CeTe3 in #63
functional: r²SCAN+D4
spin moment per Ce atom: 0.95 μB

CeCu2Si2 in #139
functional: rVV10
spin moment per Ce atom: 0.00 μB
measured: ordered moment 0.1 μB (ThCr2Si2 type, for Ce, incommensurate spin-density-wave order, neutron diffraction)